cubic O8 Sr6 Ti1 in #225, electrons in the conduction band
functional: HSE06+SOC
maximum PF/τ at 300 K: 12 ×10¹⁰ W/(m K² s)
maximum PF/τ at 600 K: 32 ×10¹⁰ W/(m K² s)
maximum PF/τ at 900 K: 45 ×10¹⁰ W/(m K² s)

hexagonal B1 Ba1 F10 P1 in #189, p-type carriers
functional: HSE06+SOC
remark: The holes are so heavy that they may hop rather than move in bands, which the calculation assumes
maximum PF/τ at 300 K: 2.8 ×10¹⁰ W/(m K² s)
maximum PF/τ at 600 K: 2.6 ×10¹⁰ W/(m K² s)

hexagonal Ca2 Cu1 Mg2 P3 in #194, electrons in the conduction band
functional: HSE06+SOC
maximum PF/τ at 300 K: 11 ×10¹⁰ W/(m K² s)
maximum PF/τ at 600 K: 29 ×10¹⁰ W/(m K² s)
maximum PF/τ at 900 K: 52 ×10¹⁰ W/(m K² s)

alpha-Sr2V2O7 in #2, p-type carriers
functional: HSE06+SOC
remark: The holes are so heavy that they may hop rather than move in bands, which the calculation assumes
maximum PF/τ at 600 K: 3.8 ×10¹⁰ W/(m K² s)
maximum PF/τ at 900 K: 4.1 ×10¹⁰ W/(m K² s)

alpha-PbO2 in Pbcn, electrons
functional: HSE06+SOC
maximum power factor per unit relaxation time (PF/τ) for Seebeck magnitudes ≥ 100 μV/K at 900 K: 6.0 ×10¹⁰ W/(m K² s)

orthorhombic Na2 O4 Te1 in #60, p-type carriers
functional: HSE06+SOC
remark: The holes are so heavy that they may hop rather than move in bands, which the calculation assumes
maximum PF/τ at 300 K: 7.3 ×10¹⁰ W/(m K² s)
maximum PF/τ at 600 K: 8.0 ×10¹⁰ W/(m K² s)
maximum PF/τ at 900 K: 6.5 ×10¹⁰ W/(m K² s)

HfB2O5 in P21/c, holes
functional: r2SCAN+SOC
maximum PF/τ at 300 K: 15 ×10¹⁰ W/(m K² s)
maximum PF/τ at 600 K: 19 ×10¹⁰ W/(m K² s)
maximum PF/τ at 900 K: 19 ×10¹⁰ W/(m K² s)

rhombohedral ordered Ga0.5Al0.5Sb0.5As0.5 in #160, p-type carriers
functional: HSE06+SOC
maximum power factor per unit relaxation time (PF/τ) for Seebeck magnitudes ≥ 100 μV/K at 300 K: 2.6 ×10¹⁰ W/(m K² s)
maximum power factor per unit relaxation time (PF/τ) for Seebeck magnitudes ≥ 100 μV/K at 600 K: 12 ×10¹⁰ W/(m K² s)
maximum power factor per unit relaxation time (PF/τ) for Seebeck magnitudes ≥ 100 μV/K at 900 K: 26 ×10¹⁰ W/(m K² s)

MgS in P63mc, electrons
functional: HSE06+SOC
maximum power factor per unit relaxation time (PF/τ) for Seebeck magnitudes ≥ 100 μV/K at 600 K: 5.9 ×10¹⁰ W/(m K² s)
maximum power factor per unit relaxation time (PF/τ) for Seebeck magnitudes ≥ 100 μV/K at 900 K: 12 ×10¹⁰ W/(m K² s)

tetragonal Ag1 Cu1 In2 Se4 in #121, p-type carriers
functional: HSE06+SOC
maximum PF/τ at 300 K: 9.3 ×10¹⁰ W/(m K² s)
maximum PF/τ at 600 K: 32 ×10¹⁰ W/(m K² s)
maximum PF/τ at 900 K: 59 ×10¹⁰ W/(m K² s)

tetragonal ordered MgTe0.25Se0.5S0.25 in #115, electrons in the conduction band
functional: r2SCAN+SOC
maximum power factor per unit relaxation time (PF/τ) for Seebeck magnitudes ≥ 100 μV/K at 900 K: 18 ×10¹⁰ W/(m K² s)

tetragonal Fe4 Si3 Ti1 in #123, p-type carriers
functional: HSE06+SOC
maximum PF/τ at 900 K: 57 ×10¹⁰ W/(m K² s)